Task: estimate the harmonic transition-state theory on optB88-vdW//rev-vdW-DF2 result for the reaction TiBr* → Ti* + Br* on Si-terminated C54-TiSi2(111) precovered with 8.8 Si per nm² (1.36 nm² cell) (remark: the same calculation in rev-vdW-DF2 missed its lab check on clean surfaces' barriers).
Answer: log10 of the forward rate constant in s⁻¹ at 200 °C 1.1, log10 of the forward rate constant in s⁻¹ at 300 °C 3.0, log10 of the forward rate constant in s⁻¹ at 400 °C 4.4 and log10 k$_b$ (s⁻¹ per site, unit coverages) at 300 °C 11.0

Q: What does LAK give for interstitial H in a TiN(001)/m-HfO$_2$(010)/TiN(001) stack with an excess of 7.5 O per nm² (10.9 Å from the electrode's outer plane at interface 1, in the monoclinic HfO2, 9.4×10¹³ per cm²) (remark: one site in one model)?
A: The charge state at the electrode Fermi level is 1 e, the change in the electrode's Bader electron count caused by the defect is 0.37 and the net Bader charge of the H atom is 0.59 e.

Task: estimate the r²SCAN on HSE06 geometries result for a Ni-for-Hf substitution in monoclinic hafnia (charge +2, spin 1, about C1 symmetry, nucleus: O with 3 Hf at 2.14 to 2.20 Å, 2.58 Å from the atom with the most spin) (remark: a lower, rearranged state exists; in a test radical the isotropic part was over 25% off the all-electron value).
Answer: ¹⁷O hyperfine coupling (A$_{xx}$ + A$_{yy}$ + A$_{zz}$)/3 -44.2 MHz and electron–nuclear dipolar coupling constant T for ¹⁷O (A∥ = A$_{iso}$ + 2T) -53.9 MHz

Q: What does r²SCAN-D4//ωB97X-D3(BJ) give for gaseous ZrMe2 (name: dimethylzirconium) (remark: the singlet is spin-contaminated, so the true gap may differ much; a ground state's spin is unsure)?
A: The singlet energy relative to the triplet (without ZPE) is 0.08 eV.